crystal & case & theory & remark & Bader charge of the reacting Ti atom at the transition state [e] \\
\hline
β-Si3N4(0001) with 6.0 NH2 and 6.0 NH per nm² & reaction Ga-N-H* + Ti(NMe2)4 → Ga-N-Ti(NMe2)3* + HNMe2 (next cycle's ligand exchange; following N-H* + GaMe3 → N-GaMe2* + CH4 and then N-GaMe2* + NH3 → N-GaMe(NH2)* + CH4 and then N-GaMe(NH2)* + NH3 → N-Ga(NH2)2* + CH4; the grafted Ga is bonded to one N and one NH2 of the surface), 1.50 nm² cell & r2SCAN+rVV10 & charges from the smooth valence density & 2.13 \\